DFT results

formula & symmetry & case & method & remark & result \\
\hline
a-SiO$_2$ with 4.1 surface OH sites per nm² & - & band of the bend of OH bonded to Si (mixed with the motion of the slab's own bonds; the lower in wavenumber of 2 such; one mode per cell) at the reacting site before the step O-H* + O-MoCl4* → (O)2MoCl3* + HCl (earlier: MoCl5 binds at O-H and loses Cl as HCl), A$_{cell}$ = 1.5 nm² & r²SCAN+rVV10 & one small patch, and a learned potential made the glass; less sure, as it couples to atoms that were held & fraction of the band's vibrational character from the assigned motion 49 % \\
reduced-density amorphous InGaZnO$_4$ (ρ = 4.75 g cm⁻³) & - & In atom (neighbours O at 2.00, 2.06, 2.09 and 2.13 Å; nearest metal In at 3.26 Å; 2.4 Å from the defect) at an O vacancy (charge +2; the missing O was bonded to 3 In and 1 Ga; nearest metals In at 2.4 Å, In at 2.6 Å, Ga at 2.7 Å, In at 3.0 Å and Zn at 3.6 Å) & LAK on r²SCAN geometries & such values missed their lab check, which had only other elements; a learned potential made the glass; the structure isn't a minimum in HSE06; includes a lasting rearrangement of the glass & ¹¹⁵In nuclear quadrupole coupling constant (C_Q) -269 MHz; electric-field-gradient (EFG) asymmetry η 0.56 \\
one Si-for-Al substitution 5.7 Å deep in NiAl(100) with Al termination & - & - & rev-vdW-DF2 & this method missed its lab check on pure metals; the clean slab may be magnetic & Si-for-Al substitution energy vs. solid silicon and aluminum 0.40 eV \\
a-HfO$_2$ slab with 6.7 surface OH per nm² & - & reaction O-H* + Hf(NEtMe)4 → O-Hf(NEtMe)3* + HNEtMe (Hf(NEtMe)4 = tetrakis(ethylmethylamido)hafnium) at a full inhibitor layer of acetic acid (bound by AcOH + OH* → C2H3O2* + H2O; 6.7 per nm²), less one molecule per cell,, slab cell with a surface area of 1.19 nm² & optB88-vdW//r²SCAN+rVV10 & not checked against measurements; a surface atom is drawn up, over an unknown barrier; crowded by its periodic images; from a constrained structure, not a true saddle; one patch of a glass that a learned potential made; the true top may be higher & activation barrier from the adsorbed state 0.89 eV \\
c-silicon & - & iron on a lattice site (Fe$_{Si}$), charge +1, spin 3/2, about Cs symmetry, nucleus: Si with 3 Si at 2.33 to 2.37 Å and 1 Fe at 2.36 Å, 2.36 Å from the atom with the most spin & r²SCAN on HSE06 geometries & not fully relaxed; another electronic state than HSE06's; may be spin-contaminated; sensitive to the k-mesh & net spin within the atom's Voronoi cell 0.100 electrons \\
five-coordinate site of α-AlF$_3$(01$\bar{1}$2) & - & ligand transfer F* + TiCl4 → Cl* + TiFCl3, which hands Cl to a top Al atom (originally bonded to 5 F), A = 1.92 nm² per surface cell & r²SCAN+rVV10 & this method missed its lab check on barriers; a higher saddle may lie on the way; a lower path may exist; the saddle may be that of another motion & activation energy from the adsorbed state 1.15 eV; ΔE$_{TS}$ (relative to the separated reactants) -0.47 eV; reverse reaction barrier with the products still adsorbed 0.06 eV \\
ruthenium & P6$_3$/mmc, hexagonal & Cu solute–vacancy exchange jump into a neighboring Ru site, d = 2.64 Å, Δ(x, y, z) = (0.33, 0.67, 0.5) in fractional coordinates & LAK + a wind-force scattering model & the same calculation in r2SCAN missed its lab check; the calculated sign isn't robust; its sign is often wrong in transition metals & wind effective charge–resistivity product K for current along the hop direction (negative if the atom is pushed with the electrons) 20 uOhm cm \\
clean Mo(110) & - & surface Mo atom (bonded to 10 Mo, and to 2 C and Ru of the adsorbate; 0.1 Å above the adsorbate-free surface's top heavy atom) beside intact adsorbed (benzene)(1,3-cyclohexadiene)ruthenium, coverage 0.89 × 10¹⁴ cm⁻² & r²SCAN on r²SCAN+rVV10 geometries & partly dissociated, with a bond stretched by over 18% & ground-state QTAIM charge of Mo 0.29 e; Bader charge on Mo in the core-hole state, including the charge of the hole -0.16 e \\
the reaction CCHCHC(C)O* → CCHCHCO* + C* on Ir(211) & - & - & r²SCAN+rVV10//rev-vdW-DF2 & the same calculation in rev-vdW-DF2 missed its lab check; the barrier may be far too high, as the path may not begin at the reactant's lowest pose & reaction barrier measured from the adsorbed reactant 1.76 eV \\
oxygen vacancy near the a-HfO$_2$/a-InGa$_3$Zn$_2$O$_8$ interface & - & d = 2.0 Å from interface 1 into a-HfO$_2$, first shell 3 Hf / 1 Zn & HISS & one site in one model; shallow levels aren't counted; includes a wider rearrangement of the stack; a lower structure may be missing & stable charge state across the a-InGa$_3$Zn$_2$O$_8$ band gap 2 e \\